{"compound": "isolated slab with 8 metal-atom layers built from bulk P42/nmc ZrO2 in the (101) orientation", "system": "4 oxygen per 45 Å² of each face exchanged for 2 fluorine apiece, indices for lattice parameters 3.6, 3.6 and 5.2 Å", "method": "r2SCAN+rVV10", "remark": "not checked against measurements; it may have no barrier to the lower form; only metastable; the k-mesh can miss a band edge", "ionisation energy I measured to the upper of the slab's two vacuum levels [eV]": 9.21, "ionization potential (IP) at the face with the lower vacuum level [eV]": 9.18, "electron affinity of the surface with the higher vacuum level [eV]": 4.77, "electron affinity (EA) on the lower-vacuum-level side [eV]": 4.74, "calculated VBM–CBM gap (counting any surface states) [eV]": 4.44}
{"compound": "substrate-free HfO2 film 3 cation layers thick, cut parallel to the (-111) plane of the monoclinic P21/c crystal", "system": "H2O coverage of 4 per 44 Å² on each side", "method": "HSE06 on r2SCAN+rVV10 geometries", "remark": "not checked against measurements; some molecules are loosely bound and turn easily; sensitive to the arrangement of H; the k-mesh can miss a band edge", "ionisation energy I measured to the upper of the slab's two vacuum levels [eV]": 6.24, "ionization potential (IP) at the face with the lower vacuum level [eV]": 6.20, "electron affinity of the surface with the higher vacuum level [eV]": 0.73, "electron affinity (EA) on the lower-vacuum-level side [eV]": 0.69, "calculated VBM–CBM gap (counting any surface states) [eV]": 5.51}
{"compound": "substrate-free Hf0.5Zr0.5O2 film 2 cation layers thick, cut parallel to the (111) plane of the monoclinic P21/c crystal", "system": "layered Hf/Zr ordering, 4 adsorbed H2O per face, 49 Å² surface cell", "method": "HSE06 on r2SCAN+rVV10 geometries", "remark": "this method missed its lab check; sensitive to the arrangement of H; the k-mesh can miss a band edge", "IP (bulk VBM, higher-vacuum-level side) [eV]": 7.23, "IP (bulk VBM, lower-vacuum-level side) [eV]": 7.07}